Computed values

[r2SCAN] IrAsTe in Pca21, (010) surface, 6.2 Å film: electron affinity = 4.35 eV
[optB88-vdW] ordered Ge0.7Si0.3 in I-4m2, In replacing Ge (In(Ge)) (site 3 of 4), sublattice concentration 1/21 (remark: doubtful: it includes the strain energy of another functional's geometry): substitution energy = 0.86 eV
[r2SCAN] V15Pt intermetallic in Pm-3m, neutral vanadium vacancy (Vac(V)) (site 1 of 4), 32-atom supercell, V-rich conditions: E_form = 2.84 eV
[rVV10] nickel tantalum fluoride (NiTa2F12) in P-1, two-dimensional (2D) nanosheet, 1 ML: valence band maximum below the vacuum level = 8.27 eV
[vdW-DF-cx] SrSnGeO5 in C2/c, Bi replacing Ge (Bi(Ge)), sublattice concentration 1/4 (remark: doubtful: it includes the strain energy of another functional's geometry): substitution energy = 3.60 eV
[r2SCAN] Y6In2CO in Fm-3m, neutral C interstitial, 30-atom cell: electronic density of states near the Fermi level (within about 0.4 eV) = 0.389 states/eV per atom
[r2SCAN] ytterbium silicide (YbSi3) in I4/mmm (remark: doubtful): electronic density of states near the Fermi level (within about 0.4 eV) = 0.825 states/eV per atom
[HSE06] Pt4NiCu5, (100) film, about 13 Å thick (on the ordered crystal's own axes), with Ag for the outermost Cu: electronic density of states near the Fermi level (within about 0.2 eV) = 0.284 states/eV per atom, electron spin polarization in an energy window around EF = -12.52 %, maximum local spin moment = 1.408 μB
[PBEsol] ScPdCuSn in F-43m, neutral H interstitial, 32-atom cell, from the pure elements: E_form = 0.40 eV
[LAK] LiCd2GaS4 in I-42m, neutral Ga vacancy, 32-atom cell: net spin magnetisation per cell = 3 μB, maximum local spin moment = 0.412 μB
[r2SCAN+D4] Th2N2Se in P-3m1, Sb replacing Se (Sb(Se)), sublattice concentration 1/6: net spin magnetisation per cell = 1 μB, maximum local spin moment = 0.472 μB
[PBEsol] scandium lithium selenide (ScLiSe2) in P-421m: volume = 20.4 Å3/atom